compound; symmetry; system; method; remark; result
Ba2LaZrO6; C2/m, monoclinic; V_O^0 (4-fold site), 30-atom cell, from the pure elements; r2SCAN meta-GGA; -; formation enthalpy -0.59 eV
Na3InCl6; R-3, rhombohedral; Se_Cl, 1 in 18; SCAN; doubtful: it includes the strain energy of another functional's geometry; substitutional energy 2.87 eV
LaY3Ga4; P4/mmm; -; r2SCAN meta-GGA; -; DOS within ~0.4 eV of EF 0.458 states/eV per atom
CsCuAs; C2/m; -; DFT-LDA; -; DOS within ~0.2 eV of EF 0.734 states/eV per atom
thortveitite (Sc2Si2O7); C2/m; K substituting for Sc, 1 in 6; N12; -; "computed maximum bandgap in the neighbourhood of the Fermi energy 4.299 eV; computed energy gap between occupied and unoccupied states 0.070 eV"
CdO (cadmium(II) oxide); I4/m, tetragonal; (110) slab, 12.8 Å film; HSE06 hybrid DFT; -; E_vac − E_CBM 4.36 eV
SrCa3Mg; Pm-3m, cubic; Sc_Sr, 1 in 6; DFT (PBEsol); -; "mean dopant–neighbour distance over the 14 closest atoms 3.735 angstrom; relative change in volume per atom -2.374 %"
HfSnSe4; P21/m; sheet, 2 layers; MS-B86bl; -; E_vac − E_CBM 5.00 eV
AgZn5; P-62m, hexagonal; -; OFR2; -; DOS within ~0.4 eV of EF 0.190 states/eV per atom
Al2SeSTe; Cc, monoclinic; -; r2SCAN meta-GGA; -; computed Eg 3.03 eV
Hg2ZnTe3; Cc; (010) surface, 20.3 Å film; HSE06 hybrid DFT; -; computed lowest direct band-gap energy E_dir 1.058 eV
RuSn2; I4/mcm, tetragonal; (100) slab, 15.9 Å film; r²SCAN+SOC; -; vacuum work function 4.39 eV
Si2GeSn; P2/m, monoclinic; In_Si (next to 1 Ge and 3 Si), 1 in 16; r2SCAN meta-GGA; -; substitutional energy -0.25 eV
Sr2CaNbO6; P21/c, monoclinic; -; r2SCAN meta-GGA; -; "a-axis length 5.804 angstrom; b 5.970 angstrom; cell parameter along the c axis 10.09 angstrom"
Ta4GaB; P4/mcc, tetragonal; (110) slab, 8.5 Å film; r2SCAN meta-GGA; -; vacuum work function 4.04 eV
V3W; Fm-3m, cubic; -; r2SCAN meta-GGA; -; volume 13.9 Å3/atom
Ba2CaUO6; P21/c, monoclinic; (010) slab, 9.1 Å film; HSE06 hybrid DFT; -; surface energy per unit area 1.04 J m-2
La2Pt4GaAl3; P-4m2; neutral Al vacancy (5-fold site), 40-atom cell, from the pure elements; r2SCAN meta-GGA; doubtful; formation enthalpy 2.23 eV
Zr2Ti2CrN5; I4/mmm, tetragonal; V_Cr^0, 50-atom cell, from the pure elements; r2SCAN meta-GGA; -; formation enthalpy -0.22 eV
Rb2P2MnS6; P21/c, monoclinic; (010) slab, 18.3 Å film; GAM; -; E_vac − E_CBM 2.52 eV
MgTa2Se4; Pnnm, orthorhombic; -; DFT (PBEsol); -; volume 20.1 Å3/atom
TaRuCu; I4mm, tetragonal; Pt_Ru, 1 in 9; r2SCAN meta-GGA; -; substitutional energy -0.34 eV
orthorhombic YFO; -; (100) slab, 8.3 Å film; HSE06 hybrid DFT; doubtful: the run may have ended in a false, metastable or unconverged electronic or spin state; largest atomic spin magnetic moment 3.945 Bohr magnetons
Au4AgCu2Sn5; P3m1; neutral Sn vacancy (site 2 of 5), 36-atom cell; r2SCAN meta-GGA; -; "mean outward relaxation of the nearest neighbours around the defect -0.043 angstrom; maximum host-atom displacement Δr_max 0.106 angstrom"
Zr2VCo3; R-3m, rhombohedral; -; optB88-vdW; -; volume 14.2 Å3/atom
Ti2Pt3Zn2; R-3m, rhombohedral; (0001) slab, 13.2 Å film; optB88-vdW; -; vacuum work function 4.68 eV
Hf4NiAl; I422, tetragonal; Al_Ni^0, 24-atom cell, from the pure elements; DFT (PBEsol); -; formation enthalpy 0.28 eV
Sc4VFe3O12; P-1; -; GAM; doubtful: it includes the strain energy of another functional's geometry; E_f -2.08 eV atom⁻¹
PbSn5Se6; C2/m; -; r²SCAN+rVV10; -; E_f -0.48 eV atom⁻¹
MgPbSe2; C2/m, monoclinic; (100) slab, 16.2 Å film; HSE12; -; IP 4.81 eV
Ba4Bi2S; C2/m, monoclinic; (001) slab, 8.4 Å film; DFT (PBEsol); -; computed lowest direct band-gap energy E_dir 0.382 eV
CaCu6Al6; C2/m; neutral Al-on-Cu antisite (site 1 of 2), 26-atom cell; r2SCAN meta-GGA; -; "mean outward relaxation of the nearest neighbours around the defect 0.044 angstrom; maximum host-atom displacement Δr_max 0.107 angstrom"